r²SCAN run on α-cesium lead iodide finished: electronic permittivity by r2SCAN = 5.39